Simulation summary

| crystal | symmetry | system | theory | remark | harmonic vibrational frequency shift on substituting ¹⁰B for the defect's ¹¹B [cm-1] |
|---|---|---|---|---|---|
| wurtzite GaN | P63mc | B on Ga's site next to a vacancy of Ga, charge -1, C1 symmetry, local vibrational mode: the 3rd highest of 6 found about its light atoms, in a phonon gap | r²SCAN | its lab check passed, but had no case like this | 3.2 |